Computed values

[DFT-HSE06] (21-30)-oriented stillwellite-type strontium borophosphate surface, terminated by O (out of BO2), with O (out of BO3), SrPO2 (out of Sr2BP2O2), O, SrP (out of SrPO), BO (out of BO2), O, 2 O (out of 3 O), O, BO3, SrBPO2 (out of Sr2BP2O2), O, SrP (out of SrPO) and BO2 beneath, from the bulk band edges: conduction band minimum below the vacuum level = 0.8 eV